Compound	Space group	System	Method	Result
RbY2ZrO2N2 (0001) surface	R-3m	alternative slab cut	r²SCAN+rVV10	surface energy 1.16 J/m²
KNa11BiNb3O16	C2	neutral vacant O site	r2SCAN meta-GGA	change in net spin moment caused by a single vacancy 0.00 Bohr magnetons
Sc-Ni compound ScNi2	Fd-3m	(210)-oriented surface, spin-paired calculation	r2SCAN meta-GGA	surface energy 2.12 J/m²
MgRu(SO4)2	C2/m	-	HSEsol	E_form -1.64 eV atom⁻¹
NdTbGaAlO6	P-1	-	r2SCAN meta-GGA	K_0 199 GPa
V-Mn-Fe compound V4Mn3Fe	Im-3m	-	r2SCAN meta-GGA	modulus of rigidity (G) 86 GPa; E 198 GPa
Ba4GeO3 (061) surface	Cmcm	-	RPBE	energy of nitrogen adsorption with the revised Perdew–Burke–Ernzerhof (RPBE) functional 0.10 eV
silver manganese chromium selenide Ag2MnCrSe4	R3m	-	r²SCAN+rVV10	mean atomic volume 21.1 A^3/atom
Na2LiGe3S6	P-1	-	HSE06 hybrid DFT	computed band-gap energy 2.96 eV
gadolinium nickel aluminum oxide Gd3NiAlO7	P63	-	r2SCAN meta-GGA	E_form -3.19 eV atom⁻¹
La-Cu compound LaCu3	R-3m	-	r²SCAN+rVV10	mean atomic volume 16.6 A^3/atom
CoCrO4 (cobalt(II) chromate)	Cmcm	-	r²SCAN+U	magnetic moment per atom 0.00 μB per atom
CuMgBeAlS4	Pc	-	r²SCANh	computed smallest direct gap 4.10 eV; ρ 2.86 g/cm³; decomposition energy (negative if stable) 28 meV atom⁻¹
SrCdFeGaO5	P212121	-	r²SCAN+U	maximum magnetic moment on an individual atom 3.91 Bohr magnetons; μ_0M 0.00 T; energy by which FM order is favored over the best competing order -188 meV per magnetic atom
Zn5I2O12	P312	-	r2SCAN meta-GGA	magnetic moment per atom 0.00 μB per atom
ErOF	R-3m	interstitial Na	the study of a defect (r²SCAN, against HSE06's band edges)	energy of formation of the defect with the Fermi energy at the gap centre, in the growth limit that favours it 0.37 eV; formation energy of interstitial Na at mid-gap, referenced to elemental Na 0.37 eV
lead cadmium bromide PbCdBr4	I41/a	(001)-oriented surface	r²SCAN+rVV10	surface energy 0.27 J/m²
Y2Be2SiO7	P-421m	-	r²SCAN+U ΔSCF, scaled to measurement	estimated lowest 4f→5d absorption energy of Ce³⁺ 3.33 eV
As2Te2S	R-3m	-	r²SCAN+rVV10	ρ 5.66 g/cm³; decomposition energy (negative if stable) 31 meV atom⁻¹; crystal binding energy relative to isolated atoms 2.88 eV atom⁻¹
Zr9Ta7N24	R-3	-	r2SCAN meta-GGA	ρ 8.11 g/cm³; crystal binding energy relative to isolated atoms 7.09 eV atom⁻¹; Fermi-level density of states 0.27 per eV per atom
Lu2BeO4	Pnma	-	r²SCAN+U ΔSCF, scaled to measurement	estimated lowest 4f→5d absorption energy of Ce³⁺ 3.06 eV
molybdenum gallium silicide Mo3GaSi5	I4mm	-	r2SCAN meta-GGA	mean atomic volume 13.7 A^3/atom
LuAlO3 (lutetium orthoaluminate)	Ia-3	Li in an interstitial position	r²SCAN, against HSE06's band edges	defect donor level below the conduction band edge 0.76 eV; deepest defect energy level (above the VBM or below the CBM, whichever is closer) 0.76 eV
BaMg2Si2O7	C2/c	-	r2SCAN meta-GGA	K_0 69 GPa